Simulation summary

crystal	symmetry	functional	calculated band-gap energy [eV]
AgF₄Li₂	C2/c, monoclinic	HSE	2.88
I₃Mn₃O₉Sb₅	P1̄, triclinic	r2SCAN+U+rVV10	2.56